DFT results

[PBEsol] orthorhombic Al₂CdGa₂MgO₈ (space group Imm2), ε_[100] = -1%, uniaxial: hole mass (harmonic mean over directions) = 1.443 m_e, energy relative to the unstrained cell = 0.742 meV/atom, uniaxial stress, positive in tension = -2.091 GPa